zinc-blende InP [F-43m], indium monovacancy (V_In), -3 charge state, excluding phonon scattering by free carriers | PBEsol (partly with r2SCAN force constants) + T-matrix and Boltzmann transport (remark: the same calculation in r2SCAN missed its lab check on dopants that give free carriers; the defect's scattering is probably a little low; the change in the bonds probably reaches beyond the atoms calculated; from a small supercell, whose images affect the defect strongly; a lower structure may have been missed; this charge state may not be the stable one) | defect concentration for a 10% reduction in lattice thermal conductivity at 300 K 8.6e+17 cm⁻³ | defect concentration for a 50% reduction in lattice thermal conductivity at 300 K 1.5e+19 cm⁻³
Al at the Ru/TiN coincidence phase boundary, (0001) plane of Ru against the N-terminated (111) plane of TiN, solute coverage 1 atom per 1.01 nm², 16:13 coincidence cell, 13.9° rotation, TiN strained 0.3% and 0.3% | r2SCAN (remark: this method missed its lab check; an idealized interface, with no sites tried inside the TiN) | Rice-Wang change in work of separation per solute atom, solute on the Ru fracture surface (negative if embrittling) -0.14 eV | segregation-induced change in ideal work of fracture per unit area, solute ending up on the Ru fracture surface -0.02 J m⁻²
unsupported (010) nanosheet comprising 6 cationic layers of orthorhombic Pca21-Hf0.5Zr0.5O2, c-axis polarization, alternating hafnium and zirconium planes, H2O uptake of 4 per 27 Å² per side | r2SCAN+rVV10 (remark: not checked against measurements; some molecules are loosely bound and turn easily; sensitive to the arrangement of H; the k-mesh can miss a band edge) | bulk-referenced electron affinity (average of the two surfaces) 3.20 eV
gas-phase reaction WCl5(PH3) → WCl5 + PH3 | ωB97M(2)//PBE0-D3(BJ) (remark: this method missed its lab check; spin-orbit coupling is treated only roughly) | bond dissociation enthalpy at 298 K 71.9 kJ/mol
an N vacancy near the interface of Al2O3 on Al0.25Ga0.75N(0001), 4.0 Å into the Al0.25Ga0.75N from interface 1, the Ga face, (0001), of Al0.25Ga0.75N against Al2O3, total charge +2, reaction: H in the N vacancy → the vacancy + H on a nearby anion | r2SCAN (remark: one path at one site in one model; the products have a lower arrangement; not checked against measurements) | E_a,rev 0.69 eV | E_FS − E_IS 1.59 eV
Si(111) terminated with one H per outermost Si atom, etch step (*Si)SiCl3 + Cl(g) → *Si• + SiCl4(g) (Cl• breaking the last Si-Si back bond; once the site has reacted with 2 HCl), A = 1.15 nm² per surface cell | HSE06-D3(BJ)//r2SCAN+rVV10 (remark: not checked against measurements; without the halogen atom's spin-orbit coupling) | energy of the separated products relative to the separated reactants -2.47 eV
one Ru atom filling a single Al vacancy 4.4 Å beneath the Al/Ir-terminated (110) facet of IrAl | BEEF-vdW on rescaled rev-vdW-DF2 geometries (remark: the same calculation in rev-vdW-DF2 missed its lab check on pure metals) | E_sub (Ru replacing Al, solid Ru and Al as references) 3.97 eV
reaction Rh(C2H4)2Cp(g) + 9 HCOOH(g) → Rh(s) + 18 CO(g) + 31/2 H2(g) | rev-vdW-DF2 (remark: this method missed its lab check, putting depositions too far uphill) | ΔE_elec of reaction 21.42 eV | ΔG_rxn (200 °C, each gas at 1 bar) 2.09 eV | ΔG_rxn (300 °C, each gas at 1 bar) -1.12 eV | ΔG_rxn (400 °C, each gas at 1 bar) -4.36 eV
ceria (CeO2) [Fm-3m], La at the Ce position | DD-RSH-CAM | shortest La–O bond length, q = +3 2.35 Å | displacement of La from the lattice site in charge state +3 0.07 Å | shortest La–O bond length, q = +2 2.35 Å | displacement of La from the lattice site in charge state +2 0.05 Å | shortest La–O bond length, q = +1 2.39 Å | displacement of La from the lattice site in charge state +1 0.05 Å
gaseous TaCl4, N2 bath gas at 100 Pa, reactant at 10 Pa | unimolecular rate theory on ωB97M(2)//PBE0-D3(BJ) (remark: the same calculation in ωB97M-V missed its lab check on main-group rates; a ground state's spin is unsure) | upper bound on the total one-step unimolecular decomposition rate constant, as log10(k/s⁻¹), at 100 °C -42.3 | upper bound on the total one-step unimolecular decomposition rate constant, as log10(k/s⁻¹), at 200 °C -30.0 | upper bound on the total one-step unimolecular decomposition rate constant, as log10(k/s⁻¹), at 300 °C -22.0 | upper bound on the total one-step unimolecular decomposition rate constant, as log10(k/s⁻¹), at 400 °C -16.4
β-Si3N4, P at the Si position complexed with P at the Si position, charge -1, spin 1/2, about C1 symmetry, nucleus: N with 2 Si at 1.73 Å and 1 P at 1.76 Å, 1.76 Å from the atom with the most spin | PBEsol on HSE06 geometries (remark: this charge is never the stable one) | isotropic part of the nitrogen-14 hyperfine tensor -0.41 MHz | ¹⁴N anisotropic hyperfine constant b (A∥ = a + 2b) 2.43 MHz | ¹⁴N nuclear quadrupole coupling constant -2.65 MHz | Voronoi atomic spin population ρ 0.057 electrons
a-InGaZnO4 (low density, 4.75 g/cc), O atom (bonded to 3 Ga at 1.85 to 1.91 Å), defect-free quenched configuration #5 | LAK on r2SCAN geometries (remark: such values missed their lab check; a learned potential made the glass) | ¹⁷O QCC (C_Q) 2.33 MHz
C [Fd-3m], Al on C's site next to interstitial H, charge 0, atom: Al with 1 H at 1.45 Å and 6 C at 1.72 to 2.34 Å, part of the defect | PBEsol ΔSCF on r2SCAN geometries (remark: such values missed their lab check, which had only other elements) | Al 2p binding energy minus that of aluminum substituting for carbon in charge state -1 2.36 eV
O at the Mo(110)/Si-terminated 3C-SiC(111) coincidence interface, solute replacing Mo, d = 1.9 Å from the interface plane, solute density 1/0.84 nm⁻², coincidence cell 6:5, twist 19.5°, ε(SiC) = 2.3%, 0.2% | r2SCAN (remark: not checked against measurements; an idealized interface, with no sites tried inside the SiC; the solute relaxes over 1 Å off that site) | solute binding energy relative to an interstitial site in bulk Mo, negative if bound -1.83 eV
α-PbO2-type TiO2 with 2 Lu substituted for Ti and 1 O vacancy per 12 formula units, most stable of the configurations tested, unstressed | LDA (remark: the same calculation in r2SCAN+rVV10 missed its lab check; the rutile cell can't hold a distortion that may lower it; the α-PbO2-type cell is partly reconstructed; these methods wrongly put other TiO2 phases below rutile; the α-PbO2-type cell's phonons weren't tested) | total energy with respect to the rutile phase -69.2 meV per formula unit
the gas-phase reaction ZrCl3(NEtMe) → ZrCl3 + NEtMe | a collision-limit estimate on ωB97M-V//PBE0-D3(BJ) (remark: not checked against measurements) | log10 of an upper bound on the high-pressure rate constant in s⁻¹ at 200 °C -21.9 | log10 of an upper bound on the high-pressure rate constant in s⁻¹ at 300 °C -14.7 | log10 of an upper bound on the high-pressure rate constant in s⁻¹ at 400 °C -9.7
hydroxylated (-111) face of monoclinic-phase HfO2 bearing 2.3 terminal and 2.3 bridging OH groups per square nanometer, surface O atom (bonded to 3 Hf, and to Hf of the adsorbate; 1.1 Å below the adsorbate-free surface's top heavy atom) beside intact adsorbed Hf(NMe2)4, at a coverage of 0.76/nm² | PBEsol ΔSCF on r2SCAN+rVV10 geometries (remark: its lab check passed, but had no case like this; at best metastable, as a reacted form is lower) | O 1s XPS peak position on a binding-energy scale zeroed at the adsorbate-free surface's vacuum level and calibrated with one measured line 535.29 eV | O 1s CLS relative to the substrate component -0.06 eV
amorphous In-Ga-Zn oxide (In:Ga:Zn = 3:1:1), O atom (bonded to 2 In and 2 Zn; 3.27 Å from the defect) at an O vacancy (charge +2; the missing O was bonded to 2 In, 1 Ga and 1 Zn; nearest metals Zn at 2.1 Å, In at 2.5 Å, In at 2.5 Å, Ga at 2.7 Å and In at 3.5 Å) | r2SCAN (remark: such values missed their lab check; a learned potential made the glass; includes a lasting rearrangement of the glass) | ¹⁷O QCC (C_Q) 1.30 MHz | η_Q 0.11
gas-phase reaction Ir(hfac)3 + H2O → Ir(OH)(hfac)2 + Hhfac, hfac: hexafluoroacetylacetonato | r2SCAN-D4//PBE0-D3(BJ) (remark: not checked against measurements) | reaction enthalpy at 298 K 183.9 kJ/mol
reaction Ni(Me-amd)* + O* → Ni* + CH3NC(CH3)(O)NCH3* on Ni(111), Me-amd: N,N'-dimethylacetamidinate | rev-vdW-DF2 (remark: this method puts whole depositions too far uphill) | ΔE of reaction with adsorbates at infinite separation 1.47 eV
Hf0.5Zr0.5O2:Ta,N (Pbcn, Ta cation fraction 3.12%, N anion fraction 1.56%), zero external stress, random alloy modelled by one Zr16Hf15TaO63N SQS | HSE06 on r2SCAN+rVV10 geometries (remark: not checked against measurements) | calculated E_gap (counting any defect levels) 5.3 eV
gas-phase reaction ZnH(NHtBu) → ZnH + NHtBu | ωB97M(2)//PBE0-D3(BJ) (remark: not checked against measurements) | bond dissociation enthalpy at 298 K 340.4 kJ/mol
dimerized Si0.5Ge0.5(100) with OH at the Si end and H at the Ge end of each dimer, on alternating sides of the row, etch step (*Ge)(*GeH)(*Si)Si(OH) + HF(g) → (*Ge)(*GeH)(*Si)SiF + H2O(g) (HF replacing OH), attack on the 1.66 Å bond of Si, initial distances to O, Si, Ge and Ge of 1.66, 2.36, 2.40 and 2.47 Å respectively, 1.22 nm² slab cell | r2SCAN+rVV10 (remark: its k-points omit Γ, so the gap may be too wide; one random arrangement of the alloy) | highest occupied level of the slab relative to the vacuum level before reaction -4.73 eV | vacuum-aligned LUMO level of the starting slab -3.24 eV | position of the slab's highest occupied electronic level after the step and loss of any gaseous product (vacuum level set to zero) -4.91 eV
a Si dangling bond (backed by two N and one O) near the interface of Si2N2O on Si(001), 3.5 Å into the amorphous Si2N2O from interface 1, total charge 0, reaction: Si• + H2O → Si-OH + H | LC-ωPBE (remark: one path at one site in one model; the released atom ends up bonded, not free; not checked against measurements) | activation energy of the forward reaction 1.20 eV | E_a,rev 1.22 eV | E_FS − E_IS -0.02 eV